crystal  system  functional  remark  segregation energy from the same sort of site in bulk CuAl2 (negative if bound) (most stable site) [eV]
Ag_Al substitution at the (101)[010] STGB in θ-CuAl2  solute coverage of 1.08 nm⁻²  r2SCAN  not checked against measurements; a lower structure of the clean boundary exists  -0.26